DFT results

compound	theory	dTS(Hf-N), breaking bond [angstrom]	imaginary frequency of the transition state (magnitude, rigid slab) [cm-1]	Q_ads^TS (Bader, net) [e]	zero-point vibrational energy correction to the forward reaction barrier [eV]
the reaction Hf(NH2)Cl* → HfCl* + NH2* on Hf/N-terminated HfN(100)	rev-vdW-DF2	3.23	132	-0.66	-0.01